crystal  symmetry  case  functional  remark  result
HfTiO4  P21/m  (010) surface, 5.8 Å film  DFT-PBE  -  electron affinity (EA) 3.40 eV
CsHg₂  No. 227  -  optB88-vdW  doubtful  density of states within about 0.4 eV of the Fermi energy 0.600 states/eV per atom
ZrSiS  P4/nmm  neutral S vacancy, 24-atom cell, from the pure elements  DFT-PBE  doubtful: it includes the strain energy of another functional's geometry  formation enthalpy 3.36 eV
GeSi3  P3m1  neutral Si vacancy (site 6 of 12), 48-atom cell  DFT-r2SCAN  doubtful  M_tot per cell 0.188 μB; maximum local spin moment 0.029 μB
Zn3O2S  Imm2  (100) surface, 6.9 Å film  DFT-PBE  -  IP 6.08 eV
Si2N2O  Cmc21  (010) surface, 8.3 Å film  DFT-HSE06  -  calculated lowest direct bandgap 4.410 eV
Nb₂PdS₃Se₃  No. 8  atomically thin sheet, 2 layers  PBE+D3(BJ)  -  density of states within about 0.2 eV of the Fermi energy 0.177 states/eV per atom
MgCd3Zn4Se8  P3m1  -  revPBE+D3(BJ)  -  electron band mass 0.10 mₑ